Q: What does DFT (PBE) give for germanium replacing aluminum in tetragonal AlInP₂ [P4̄m2, No. 115] (site fraction 1/8)?
A: The unit-cell parameter a is 4.058 angstrom, the c lattice constant is 5.742 angstrom, the average distance from the dopant site to its 4 nearest neighbors is 2.481 angstrom and the ΔV/V (per-atom volumes) is 0.915 %.

Task: estimate the DFT (PBE) result for germanium replacing arsenic in tetragonal Al₅P₄As [I4̄, No. 82] (site fraction 1/4).
Answer: unit-cell parameter a 8.785 angstrom, c lattice constant 5.550 angstrom, average distance from the dopant site to its 4 nearest neighbors 2.464 angstrom and ΔV/V (per-atom volumes) 0.279 %

Task: estimate the DFT (PBEsol) result for cubic aluminum nitride [Fm3̄m, No. 225].
Answer: unit-cell parameter a 4.049 angstrom, calculated density 4.102 g/cm^3, ⟨dNN⟩ 2.024 angstrom and minimum atomic pair distance r_min 2.024 angstrom
Measurements on it find a = 4.04 Å (rocksalt). Measurements on AlN (P63mc) find a density of 3.23 g/cm³ (typical polycrystalline ceramic).

Q: What does DFT (PBEsol) give for In2PAs [R3m]?
A: The unit-cell parameter a is 4.230 angstrom and the c lattice constant is 41.45 angstrom.

Task: estimate the r2SCAN meta-GGA result for tin replacing aluminum in vanadium aluminum carbide MAX phase [P6₃/mmc, No. 194] (site fraction 1/8).
Answer: unit-cell parameter a 2.906 angstrom, c lattice constant 13.13 angstrom, average distance from the dopant site to its 12 nearest neighbors 2.836 angstrom and ΔV/V (per-atom volumes) 1.474 %

Task: estimate the PBE+D3(BJ) result for indium replacing niobium in hexagonal NbTaSe₂Te₂ [P6̄m2, No. 187] (11.1% In doping).
Answer: unit-cell parameter a 3.534 angstrom, c lattice constant 13.04 angstrom, average distance from the dopant site to its 6 nearest neighbors 2.772 angstrom and ΔV/V (per-atom volumes) 0.959 %

Q: What does DFT (PBE) give for monoclinic Ga₃PAs₂ [Cm, No. 8]?
A: The unit-cell parameter a is 14.88 angstrom, the lattice constant b is 3.995 angstrom, the c lattice constant is 9.550 angstrom, the calculated density is 4.745 g/cm^3, the ⟨dNN⟩ is 2.429 angstrom and the cell angle beta (conventional cell) is 105.9 °.

Task: estimate the rev-vdW-DF2 result for arsenic replacing tellurium in hexagonal molybdenum ditelluride (site fraction 1/16).
Answer: unit-cell parameter a 3.532 angstrom, c lattice constant 13.75 angstrom, average distance from the dopant site to its 3 nearest neighbors 2.546 angstrom and ΔV/V (per-atom volumes) -2.348 %